First-principles data

When V5Si [Cmmm, No. 65] is calculated with r2SCAN, the D(E) averaged from about 0.4 eV below to about 0.4 eV above E_F is 0.960 states/eV per atom.
We ran PBEsol+DMFT on V2Pt9Au [P4/mmm, No. 123] and found that its largest long-lived d-shell local moment in the paramagnetic state is 0.792 μ_B and its largest unscreened (instantaneous) d-shell local moment is 1.994 μ_B.
We ran PBEsol on Na2ScSbSe3S [Pm, No. 6] and found that its crystallographic density D_x is 4.299 g/cc, its average nearest-neighbor distance ⟨d_NN⟩ is 2.754 angstrom, its cell length a is 6.925 angstrom, its b-axis length is 3.940 angstrom, its cell parameter along the c axis is 7.172 angstrom and its conventional unit-cell parameter β is 108.0 degrees.
When Sr4Ga2SiGeN2 [Pm, No. 6] is calculated with r2SCAN, the K_0 is 54 GPa.
We ran r2SCAN+rVV10 on In4Te2SeS [R3m] and found that its computed largest energy gap near the Fermi level is 0.567 eV and its computed HOMO-LUMO gap is 0.567 eV.
When the (110) surface of TiIrPdCu [F-43m] (10.7 Å film) is calculated with rev-vdW-DF2, the electron work function is 4.9 eV.
When Zn4In4PO9 [R3m, No. 160] (intermediate pair configuration) is calculated with mBEEF (remark: doubtful: it includes the strain energy of another functional's geometry), the pair interaction energy (negative = attractive) is 2.050 eV.
When Fe2P2O7 [C2/m, No. 12] is calculated with PBEsol, the maximum atom-resolved spin moment is 3.602 μ_B.
When LiMgPdSn [F-43m] is calculated with r2SCAN, the formation energy per atom is -0.6 eV/atom.
When the (001) surface of NbVSi [Pnma, No. 62] (3.9 Å slab) is calculated with HSEsol, the electron work function is 4.3 eV.
We ran PBEsol on Y substituting for Sc in CaMgScIn [F-43m] (1 in 8) and found that its D(E) averaged from about 0.4 eV below to about 0.4 eV above E_F is 0.677 states/eV per atom.
When a neutral N vacancy (site 8 of 8) in In3Ga3Al2N8 [Pm] (32-atom cell) is calculated with r2SCAN (remark: doubtful), the net spin magnetisation per cell is 0.250 μ_B and the maximum atom-resolved spin moment is 0.019 μ_B.
We ran PET-OMAD-S (machine-learned potential) on a sheet of NbSiSe [P4/nmm, No. 129] (1-layer slab) (remark: doubtful: it includes the strain energy of another functional's geometry) and found that its formation energy per atom is -0.8 eV/atom.
When a Si_{P} center (site 1 of 8) in ordered Ga0.625Al0.375P [Pm, No. 6] (1 out of 16) is calculated with HSE06, the computed HOMO-LUMO gap is 0.000 eV.
When the (100) surface of Ba2Ca2SbBiS [I4mm, No. 107] (5.2 Å slab) is calculated with r2SCAN, the average nearest-neighbor distance ⟨d_NN⟩ is 3.035 angstrom, the film thickness measured between the outermost atomic centers is 4.085 angstrom and the shortest nearest-neighbor distance is 2.687 angstrom.
We ran PBEsol on inverse spinel Mg2TiO4 [Imma, No. 74] and found that its cell length a is 5.929 angstrom, its b-axis length is 5.960 angstrom and its cell parameter along the c axis is 8.472 angstrom.